Simulation summary

crystal, symmetry, functional, mean atomic volume [Å³ per atom]
K2Ag3Au3Se4, P-3m1, hybrid DFT (HSE06), 31.1
CoMnThGe2, #139, DFT (r2SCAN), 17.9